Calculated properties

| formula | case | theory | remark | result |
|---|---|---|---|---|
| low-density amorphous InGaZnO4 (5.53 g/cm³) | In atom (neighbours O at 2.10, 2.17, 2.17, 2.23, 2.26 and 2.32 Å; nearest metal Zn at 3.03 Å; 4.86 Å from the defect) at an O vacancy (charge +1; the missing O was bonded to 2 In and 1 Zn; nearest metals In at 2.1 Å, In at 2.1 Å, Zn at 2.7 Å, Zn at 3.6 Å and Zn at 3.7 Å) | HSE06 on r²SCAN geometries | a learned potential made the glass; it may ionize in a larger cell; this form is never the stable one in HSE06 | site-projected s spin magnetisation (PAW sphere) 0.007 electrons; on-site p spin magnetisation within the PAW radius 0.004 electrons; d-orbital spin population in the atom's PAW sphere 0.001 electrons |
| amorphous mixed oxide of indium, gallium and zinc in the atomic proportions 4:2:3 | O atom (neighbours In at 2.11 Å (which has 5 O), In at 2.11 Å (6 O), In at 2.14 Å (4 O); 2.98 Å from the defect) at an O vacancy (charge +1; the missing O was bonded to 3 In; nearest metals In at 1.9 Å, In at 2.2 Å, In at 2.3 Å, Ga at 3.0 Å and Zn at 3.1 Å) | HSE06 on r²SCAN geometries | a learned potential made the glass; it may ionize in a larger cell; this form is never the stable one in HSE06 | site-projected s spin magnetisation (PAW sphere) 0.007 electrons; on-site p spin magnetisation within the PAW radius 0.048 electrons |
| amorphous mixed oxide of indium, gallium and zinc in the atomic proportions 1:3:6 | In atom (neighbours O at 2.05, 2.09, 2.14, 2.18 and 2.20 Å; nearest metal Zn at 2.92 Å; 5.15 Å from the defect) at an O vacancy (charge +1; the missing O was bonded to 1 In, 2 Ga and 1 Zn; nearest metals Ga at 1.7 Å, Zn at 2.2 Å, In at 2.6 Å, Ga at 2.8 Å and Ga at 3.1 Å) | HSE06 on r²SCAN geometries | a learned potential made the glass; this form is never the stable one in HSE06 | site-projected s spin magnetisation (PAW sphere) 0.002 electrons; on-site p spin magnetisation within the PAW radius 0.001 electrons; d-orbital spin population in the atom's PAW sphere 0.001 electrons |
| amorphous oxide of In and Ga in the atomic ratio 1:5 | Ga atom (neighbours O at 1.81, 1.85, 1.85 and 1.94 Å; H at 2.18 Å; nearest metal Ga at 2.73 Å; 2.18 Å from the defect) at interstitial H (charge 0; as H on metal; nearest metals Ga at 2.2 Å, Ga at 2.9 Å, In at 3.1 Å, Ga at 3.3 Å and Ga at 3.3 Å) | LAK on r²SCAN geometries | a learned potential made the glass; the structure isn't a minimum in HSE06; this form is never the stable one in HSE06 | site-projected s spin magnetisation (PAW sphere) -0.007 electrons; on-site p spin magnetisation within the PAW radius -0.002 electrons; d-orbital spin population in the atom's PAW sphere 0.013 electrons |
| amorphous In-Ga-Zn oxide (In:Ga:Zn = 2:1:1) | Zn atom (neighbours O at 1.92, 1.95, 2.06 and 2.07 Å; H at 1.90 Å; nearest metal Zn at 3.04 Å; 1.9 Å from the defect) at interstitial H (charge 0; as H on metal; nearest metals Zn at 1.8 Å, Zn at 1.9 Å, In at 2.0 Å, Zn at 2.4 Å and Ga at 3.2 Å) | r2SCAN | a learned potential made the glass; this form is never the stable one in HSE06 | site-projected s spin magnetisation (PAW sphere) -0.004 electrons; on-site p spin magnetisation within the PAW radius -0.004 electrons; d-orbital spin population in the atom's PAW sphere 0.037 electrons |
| amorphous oxide of Ga and Zn in the atomic ratio 5:1 | O atom (neighbours Ga at 1.88 Å (which has 4 O), Ga at 1.92 Å (3 O), Ga at 1.92 Å (5 O); 2.74 Å from the defect) at an O vacancy (charge +1; the missing O was bonded to 2 Ga and 1 Zn; nearest metals Ga at 1.6 Å, Zn at 2.0 Å, Ga at 2.5 Å, Ga at 2.8 Å and Ga at 3.2 Å) | HSE06 on r²SCAN geometries | a learned potential made the glass; this form is never the stable one in HSE06 | site-projected s spin magnetisation (PAW sphere) 0.009 electrons; on-site p spin magnetisation within the PAW radius 0.050 electrons |
| amorphous mixed oxide of indium, gallium and zinc in the atomic proportions 3:1:1 | Zn atom (neighbours O at 1.88, 1.90, 2.06 and 2.09 Å; H at 2.04 Å; nearest metal Zn at 2.76 Å; 2.04 Å from the defect) at interstitial H (charge 0; as H on metal; nearest metals Zn at 1.7 Å, Zn at 2.0 Å, In at 2.9 Å, In at 3.0 Å and In at 3.2 Å) | r2SCAN | a learned potential made the glass; the structure isn't a minimum in HSE06; this form is never the stable one in HSE06 | site-projected s spin magnetisation (PAW sphere) -0.006 electrons; on-site p spin magnetisation within the PAW radius -0.003 electrons; d-orbital spin population in the atom's PAW sphere 0.018 electrons |
| amorphous mixed oxide of indium, gallium and zinc in the atomic proportions 5:1:6 | In atom (neighbours O at 2.10, 2.12, 2.20, 2.35, 2.37 and 2.39 Å; nearest metal Zn at 3.06 Å; 5.04 Å from the defect) at interstitial H (charge 0; as H on metal; nearest metals Zn at 1.7 Å, Zn at 1.8 Å, Ga at 2.9 Å, In at 3.0 Å and Zn at 3.1 Å) | HSE06 on r²SCAN geometries | a learned potential made the glass; the structure isn't a minimum in HSE06; this form is never the stable one in HSE06 | site-projected s spin magnetisation (PAW sphere) -0.002 electrons; on-site p spin magnetisation within the PAW radius -0.001 electrons; d-orbital spin population in the atom's PAW sphere 0.001 electrons |
| amorphous mixed oxide of indium, gallium and zinc in the atomic proportions 4:1:1 | In atom (neighbours O at 2.01, 2.04, 2.12 and 2.14 Å; nearest metal Zn at 2.90 Å; 4.53 Å from the defect) at an O vacancy (charge +1; the missing O was bonded to 1 In, 1 Ga and 2 Zn; nearest metals Ga at 1.8 Å, In at 2.3 Å, Zn at 2.3 Å, Zn at 2.5 Å and Zn at 3.4 Å) | HSE06 on r²SCAN geometries | a learned potential made the glass; it may ionize in a larger cell; this form is never the stable one in HSE06 | site-projected s spin magnetisation (PAW sphere) 0.004 electrons; on-site p spin magnetisation within the PAW radius 0.002 electrons; d-orbital spin population in the atom's PAW sphere 0.001 electrons |
| amorphous In-Ga-Zn oxide (In:Ga:Zn = 3:2:1) | In atom (neighbours O at 2.09, 2.09, 2.12, 2.20 and 2.47 Å; nearest metal Ga at 3.07 Å; 2.7 Å from the defect) at an O vacancy (charge +1; the missing O was bonded to 3 In and 1 Ga; nearest metals In at 1.6 Å, Ga at 2.0 Å, In at 2.5 Å, In at 2.7 Å and Zn at 3.3 Å) | LAK on r²SCAN geometries | a learned potential made the glass; it may ionize in a larger cell; this form is never the stable one in HSE06 | site-projected s spin magnetisation (PAW sphere) 0.007 electrons; on-site p spin magnetisation within the PAW radius 0.000 electrons; d-orbital spin population in the atom's PAW sphere 0.000 electrons |
| amorphous oxide of In and Zn in the atomic ratio 1:2 | Zn atom (neighbours O at 1.88, 1.92 and 1.92 Å; nearest metal Zn at 3.05 Å; 2.42 Å from the defect) at an O vacancy (charge +1; the missing O was bonded to 1 In and 3 Zn; nearest metals In at 2.2 Å, Zn at 2.4 Å, Zn at 2.5 Å, Zn at 2.6 Å and Zn at 3.3 Å) | r2SCAN | a learned potential made the glass; the structure isn't a minimum in HSE06; it may ionize in a larger cell; this form is never the stable one in HSE06 | site-projected s spin magnetisation (PAW sphere) 0.003 electrons; on-site p spin magnetisation within the PAW radius 0.008 electrons; d-orbital spin population in the atom's PAW sphere 0.008 electrons |
| amorphous oxide of Ga and Zn in the atomic ratio 1:1 | H atom (neighbours Ga at 1.56 Å (which has 2 O), Ga at 1.96 Å (4 O); nearest O at 2.30 and 2.50 Å) at an O vacancy holding one H (charge 0; as H on metal; the missing O was bonded to 1 Ga and 2 Zn; nearest metals Ga at 1.6 Å, Zn at 1.7 Å, Zn at 2.3 Å, Ga at 3.2 Å and Ga at 3.4 Å) | HSE06 on r²SCAN geometries | a learned potential made the glass; this form is never the stable one in HSE06 | site-projected s spin magnetisation (PAW sphere) 0.039 electrons |